Crystal; Symmetry; System; Functional; Remark; CBM depth below vacuum [eV]
Mg2ZnO3 (magnesium zinc oxide); Immm, orthorhombic; (001) slab, 18.1 Å thick layer; DFT (PBEsol); -; 3.0
Sb2S2BrI; -; selenium substituting for iodine (SeI) in a sheet, doped with 25% selenium; LAK; doubtful; 5.4
ZnSnBi2 intermetallic; R3m, rhombohedral; (11-20) slab, 4.6 Å thick layer; DFT (PBEsol); -; 4.1
beta-Y2Si2O7; C2/m; (110) surface, 10.8 Å film; DFT (PBE); -; 2.1
ordered Sn0.5Ge0.5S2; -; neutral tin-site vacancy (VSn) in a sheet, 24-atom supercell; HSE06@PBE; -; 4.3
ScNbN2Br2; Pmm2, orthorhombic; two-dimensional crystal, 1 layer thick; DFT-LDA; doubtful; 6.3
GeBi2Te4; R3m, rhombohedral; two-dimensional crystal, 1 layer thick; rev-vdW-DF2; doubtful; 5.0
Hf2TiSnS8 (hafnium titanium tin sulfide); -; two-dimensional crystal; HSEsol; -; 5.5
YTaO4 (yttrium tantalum oxide); P21/c, monoclinic; (010) slab, 9.9 Å thick layer; DFT (PBEsol); -; 3.8
SnSSe; P3m1, trigonal; two-dimensional crystal, 4 ML; PBE+D3; doubtful; 5.8
CuPt-ordered In0.5Ga0.5Sb; -; (11-20) slab, 11.2 Å thick layer; r2SCAN+D4; -; 4.0
HfTiO4; -; (001) film, about 7 Å thick (on the ordered crystal's own axes), with Te for the outermost O; HSE06 hybrid DFT; -; 4.3